DFT results

At the ωB97X-D3(BJ) level, the reactant complex of the gas-phase protolysis Ru(acac)3 + HCl → Ru(acac)2Cl + Hacac (doublet; Hacac: acetylacetone (enol), acac: acetylacetonate) shows a H–O separation for the bond created by the reaction of 1.77 Å and a bond order (Mayer) of the H–O bond formed on going from reactants to products of 0.05.